Computed values

Crystal  Space group  System  Theory  Electron effective mass m* [mₑ]
B2CdO6Zr  R-3  +2% biaxial strain in the (0001) plane  GGA-PBEsol  0.58
InN3SiZn  Cc  +1.2% biaxial strain in the (001) plane  GGA-PBEsol  0.22